Q: What does HSE06 give for a (110) film of FeSi (about 14 Å thick, with Ru for the outermost Fe)?
A: The calculated bandgap energy is 0.00 eV.

Task: estimate the PET-OMat-S (machine-learned potential) result for a Li atom occupying an Ag lattice site in tetragonal ScPt2Ag [I4/mmm, #139] (1 of 8 replaced).
Answer: substitution energy E_sub -0.77 eV

Task: estimate the r2SCAN result for a Fe atom occupying a Rh lattice site in tetragonal RhPdZnAl [P4mm, #99] (1 of 8 replaced).
Answer: lattice parameter a 3.007 Å, cell parameter along the c axis 5.969 Å, average bond length at the dopant site (14 nearest neighbors) 2.724 Å and ΔV/V (per-atom volumes) -0.767 %

Task: estimate the r2SCAN result for the monoclinic Sc5S2(001) surface [C2/c, #15] (9.3-Å-thick slab).
Answer: mean nearest-neighbor separation 2.588 Å, separation of the film's two opposite outermost atomic planes 8.135 Å and minimum nearest-neighbour distance 2.541 Å

Q: What does PBE0 give for a neutral Mg vacancy in orthorhombic MgY2O4 [Imma, #74] (simulation box of 28 atoms) (remark: doubtful: the cell, or its vacuum, may be too small for this result)?
A: The calculated largest eigenvalue gap in the neighborhood of the Fermi level is 2.741 eV and the calculated energy gap between occupied and unoccupied states is 2.675 eV.

Task: estimate the r2SCAN result for a film with its surfaces parallel to the (10-10) planes of MgNi2In (slab thickness of about 11 Å, surface indexed in the ordered cell).
Answer: vacuum work function 4.49 eV

Q: What does r2SCAN give for the cubic MgNbCo2(110) surface [Fm-3m, #225] (4.2-Å-thick slab)?
A: The vacuum work function is 4.17 eV.

Task: estimate the PBEsol+DMFT result for a neutral Ga-on-Ca antisite in CaPtPdGa2 [P4/nmm] (30-atom cell).
Answer: maximum long-time d-shell magnetic moment in the paramagnetic phase 0.005 Bohr magnetons and max. d-shell μ_inst 0.698 Bohr magnetons

Q: What does r2SCAN+rVV10 give for orthorhombic CaZnSO [Pmm2, #25] (remark: doubtful: it includes the strain energy of another functional's geometry)?
A: The formation energy is -1.77 eV per atom.

Task: estimate the r2SCAN result for a neutral Se vacancy (site 2 of 2) in tetragonal La4Cu4O4SSe3 [P4mm, #99] (relative to the pure elements, supercell of 32 atoms).
Answer: formation energy E_f 3.00 eV

Q: What does PBEsol give for tetragonal ZrNbSn [I4/mmm, #139]?
A: The wavenumber of the lowest-lying optical phonon at the Brillouin zone centre (negative if imaginary) is 85.11 1/cm.

Task: estimate the sX-LDA result for Te substituting for P in a sheet of LiAlP2S6 (1 in 8).
Answer: calculated energy gap between occupied and unoccupied states 1.156 eV, cell spin magnetic moment 1 Bohr magnetons and maximum site-projected spin moment 0.323 Bohr magnetons

Task: estimate the r2SCAN result for the monoclinic HfNb2Mo8(001) surface [C2/m, #12] (6.9-Å-thick slab).
Answer: vacuum work function 3.70 eV

Task: estimate the HSE06 result for monoclinic HgZn4Se4Te [Cm, #8].
Answer: calculated bandgap energy 0.26 eV

Q: What does HSE06 give for neutral Mn on the Zr site in trigonal Hf3Zr3MnSn2 [P31m, #157] (relative to the pure elements, supercell of 27 atoms) (remark: doubtful: it includes the strain energy of another functional's geometry)?
A: The formation energy E_f is -1.61 eV.

Task: estimate the r2SCAN+SOC result for the tetragonal Y4PtIn3(110) surface [P4/mmm, #123] (12.5-Å-thick slab) (remark: doubtful: it includes the strain energy of another functional's geometry).
Answer: γ_surf 0.94 J m-2

Q: What does PBEsol give for the tetragonal Nb5VW4(101) surface [P4/mmm, #123] (6.3-Å-thick slab)?
A: The vacuum work function is 3.90 eV.

Q: What does rVV10 give for a neutral Hf vacancy in rhombohedral HfSeH2 [R-3m, #166] (simulation box of 32 atoms) (remark: doubtful: the moment doesn't fit the electron count, so bands are partly filled on this k-mesh)?
A: The cell spin magnetic moment is 0.864 Bohr magnetons and the maximum site-projected spin moment is 0.357 Bohr magnetons.

Q: What does PBE0@PBE give for the orthorhombic RbK2Cl3(010) surface [Immm, #71] (9.5-Å-thick slab)?
A: The valence band maximum below the vacuum level is 7.54 eV.

Q: What does HSE06+D3(BJ) give for a neutral S vacancy (site 1 of 4) in monoclinic Sn3PtS4Se4 [Pm, #6] (relative to the pure elements, supercell of 24 atoms) (remark: doubtful: it includes the strain energy of another functional's geometry)?
A: The formation energy E_f is 1.95 eV.

Task: estimate the r2SCAN result for neutral Mo on the Al site (next to 10 Mo and 2 Nb) in tetragonal Nb3Mo9Al4 [P-4m2, #115] (simulation box of 32 atoms).
Answer: average outward displacement of the defect's nearest neighbors 0.008 Å and largest displacement of a host atom 0.036 Å

Task: estimate the r2SCAN result for the hexagonal WRu5(10-10) surface [P-62m, #189] (12.2-Å-thick slab).
Answer: density of states within about 0.2 eV of the Fermi energy 1.067 states/eV per atom

Task: estimate the HSE06 result for an As atom occupying a Se lattice site (site 1 of 2) in a sheet of In2SSe2 (1 of 8 replaced).
Answer: calculated largest eigenvalue gap in the neighborhood of the Fermi level 1.275 eV, calculated energy gap between occupied and unoccupied states 1.275 eV, cell spin magnetic moment 1 Bohr magnetons and maximum site-projected spin moment 0.515 Bohr magnetons

Task: estimate the PBEsol result for neutral Mn on the Hf site in monoclinic ScHf2Mn9 [C2/m, #12] (simulation box of 36 atoms) (remark: doubtful: it relaxed to a cell whose proportions differ from the given one's by over 8%).
Answer: density of states within about 0.4 eV of the Fermi energy 1.325 states/eV per atom, near-EF spin polarization -0.70 %, cell spin magnetic moment 3.068 Bohr magnetons and maximum site-projected spin moment 2.782 Bohr magnetons

Task: estimate the HSE06 result for the tetragonal Sc5Au4In(110) surface [P4/mmm, #123] (9.5-Å-thick slab).
Answer: vacuum work function 3.84 eV

Q: What does r2SCAN give for Br substituting for S in HgFeC4N4S4 [I-4] (1 in 8) (remark: doubtful: it includes the strain energy of another functional's geometry)?
A: The substitution energy E_sub is 1.66 eV.

Task: estimate the revPBE0 result for tetragonal GaAl4N5 [I4/m, #87].
Answer: calculated bandgap energy 5.65 eV

Task: estimate the PET-MAD-S 1.6 (machine-learned potential) result for Cu4ZnCdGe2Te8 [C2].
Answer: formation energy -0.23 eV per atom

Task: estimate the HSE06 result for tetragonal Sc2Se [I4/mmm, #139].
Answer: atomic volume 19.3 A^3/atom

Q: What does vdW-DF3-opt2 give for monoclinic Rh5Cu [C2/m, #12]?
A: The density of states within about 0.2 eV of the Fermi energy is 1.602 states/eV per atom.

Task: estimate the PET-OMat-S (machine-learned potential) result for trigonal Pt2NiAgAl6 [P3m1, #156].
Answer: bulk modulus K 127 GPa

Q: What does PET-OMAD-S (machine-learned potential) give for Sb substituting for Ge (site 12 of 13) in SnGe13 [P1] (1 in 26)?
A: The substitution energy E_sub is 0.58 eV.